When AlCpCl2 adsorbed on Al/Co-terminated CoAl(110) is calculated with rev-vdW-DF2, the d_min(Al–Co), adsorbate Al to surface Co is 2.34 Å, the shortest adsorbate-surface Al-Al bond length is 2.62 Å, the d_min(C–Co), adsorbate C to surface Co is 2.06 Å, the d_min(C–Al), adsorbate C to surface Al is 2.28 Å, the d_min(Cl–Co), adsorbate Cl to surface Co is 2.36 Å and the d_max(C-C) within the adsorbate is 1.52 Å.